Simulation summary

sphalerite-type cadmium(II) telluride, Nb replacing Cd (NbCd) | r2SCAN+rVV10 | nearest-neighbor Nb-Te distance (charge state +2) 2.70 angstrom | off-centre displacement of the Nb atom at charge +2 0.06 angstrom | nearest-neighbor Nb-Te distance (charge state +1) 2.77 angstrom | off-centre displacement of the Nb atom at charge +1 0.07 angstrom | nearest-neighbor Nb-Te distance (charge state 0) 2.80 angstrom | off-centre displacement of the Nb atom at charge 0 0.15 angstrom